Computed values

We ran transition-state theory on optB88-vdW//r2SCAN+rVV10 (no better than guessing on published processes) on the initial uptake of MoOF4 with no inhibitor on natively oxidised molybdenum (modelled by amorphous MoO3 with 4.1 OH per square nanometre) against amorphous SiO2 with 4.1 OH per square nanometre (precursor pressure at the surface 10 Pa) (remark: r2SCAN+rVV10 missed its lab check on sticking probabilities; first steps on ideal surfaces, not a film's selectivity; one patch of a glass that a learned potential made; the slab has a lower form; this approach missed its lab check on selectivity; uptake on oxidised Mo is rough) and found that its log10 of the uptake rate on oxidised Mo over that on SiO2 at 250 °C is -1.9, its log10 of the uptake rate on oxidised Mo over that on SiO2 at 400 °C is -1.2 and its log10 of the uptake rate on oxidised Mo over that on SiO2 at 550 °C is -0.7. We ran rev-vdW-DF2//r2SCAN+rVV10 on the reaction Mo(CO)6 → Mo(CO)5* + CO on hydroxylated (-111) surface of monoclinic ZrO2, with 4.5 bridging OH groups per nm² (surface cell area 1.33 nm²) (remark: not checked against measurements) and found that its ΔE_rxn (separated reactants → adsorbed products) is -0.03 eV, its reaction energy including product desorption, relative to the separated reactants is 0.14 eV and its gaseous product desorption energy is 0.17 eV.